| Compound | Symmetry | Functional | Result |
|---|---|---|---|
| Ba<sub>3</sub>Gd<sub>2</sub>O<sub>7</sub> | I4/mmm | r²SCAN | ratio of absorption cross-section to particle volume for a small sphere suspended in water at wavelengths of 400 to 700 nm 16 μm²/μm³; ratio of absorption cross-section to particle volume for a small sphere suspended in water at wavelengths of 700 to 1350 nm 27 μm²/μm³ |
| HfGaSi | Cmcm | r²SCAN | ratio of absorption cross-section to particle volume for a small sphere suspended in water at wavelengths of 400 to 700 nm 8.9 μm²/μm³; ratio of absorption cross-section to particle volume for a small sphere suspended in water at wavelengths of 700 to 1350 nm 6.8 μm²/μm³ |
| Ti4TaNb | P-1 | r²SCAN | tantalum electric field gradient (V<sub>zz</sub>) 3.41 ×10²¹ V/m²; asymmetry parameter η of the Ta EFG tensor 0.30; Ta quadrupolar coupling magnitude 261 MHz; highest Ta NQR frequency 55.5 MHz; niobium electric field gradient (V<sub>zz</sub>) 6.76 ×10²¹ V/m²; asymmetry parameter η of the Nb EFG tensor 0.54 |
| α-Mn<sub>2</sub>V<sub>2</sub>O<sub>7</sub> | - | r²SCAN+U | m<sub>e</sub>* 6.60 m_0 |
| Y<sub>3</sub>Au<sub>4</sub>Sn<sub>2</sub>Si<sub>2</sub> | Immm | r²SCAN | CIELAB lightness 77; CIE 1976 a* coordinate 1; b* value 2; CIE 1976 a,b chroma 2 |
| KBeMnS<sub>3</sub> | Cmcm | r²SCAN | Be quadrupolar coupling magnitude 0.111 MHz; highest Be NQR frequency 0.055 MHz; manganese electric field gradient (V<sub>zz</sub>) -1.69 ×10²¹ V/m²; asymmetry parameter η of the Mn EFG tensor 0.51; Mn quadrupolar coupling magnitude 13.5 MHz; highest Mn NQR frequency 3.86 MHz |
| BaCo<sub>2</sub>In<sub>3</sub> | Cmcm | r²SCAN | cell volume per atom 22.8 Å3/atom |
| AgCd<sub>2</sub>GaS<sub>4</sub> | Pmn2<sub>1</sub> | r²SCAN shifted to the HSE06 gap | refractive index at 589 nm for light polarized along a 2.51; refractive index along the b axis at 589 nm 2.51; refractive index along the c axis at 589 nm 2.52 |
| Rb2PoTe3O12 | R-3m | HSE | calculated min. direct gap 3.23 eV; calculated band gap with SOC 3.02 eV; calculated minimum direct band gap with spin-orbit coupling 3.13 eV |
| SrPdSn<sub>2</sub> | Cmcm | r²SCAN | bare intraband plasma frequency ħω_p 4.42 eV; lowest principal unscreened plasma frequency 4.10 eV; ħω of the lowest plasmon 12.32 eV; solar absorptance of an opaque sample 46 %; luminous transmittance of a 10 nm thick film 31 %; spectral width of the indefinite-permittivity range 0.00 eV |
| Zr<sub>6</sub>CuTe<sub>2</sub> | P-62m | r²SCAN | nearest-neighbour Zr–Cu distance 2.65 angstrom; nearest-neighbour Zr–Te distance 2.98 angstrom |
| Zr<sub>2</sub>Ni<sub>6</sub>Rh | C2/m | r²SCAN | ρ × λ (worst axis) 14.7 ×10⁻¹⁶ Ω m²; transport spin polarization P<sub>t</sub> 4 % |